Task: estimate the DFT-HSE06 result for the (110) surface of Ta2CN (Cmc21) (12.4 Å film) (remark: doubtful: it includes the strain energy of another functional's geometry).
Answer: surface energy γ 2.90 J/m2

Task: estimate the v2-sregTM result for VSb3Se8 (R-3m).
Answer: magnetization M 0.14 μ_B/atom

Task: estimate the DFT-PBEsol result for neutral Cu on the B site (site 2 of 4) in triclinic Li6CuB4O10 (#1) (42-atom cell, chemical potentials of the pure elements) (remark: doubtful).
Answer: E_form 6.29 eV

Task: estimate the DFT-HSE06 result for the (110) monoclinic Cu2HfSe3 surface (C2/m) (3.7 Å film).
Answer: E_vac − E_VBM 6.22 eV